Crystal; Symmetry; Theory; Result
Hf6CrOsRu4; Immm; DFT (r2SCAN); magnetic moment per atom 0.14 Bohr magnetons per atom
NbPSe; P4/nmm; PBEsol+DMFT; "maximum long-time d-shell magnetic moment in the paramagnetic phase 0.136 μ_B; largest instantaneous d-shell moment m_inst 1.717 μ_B; quasiparticle mass renormalisation 1.106"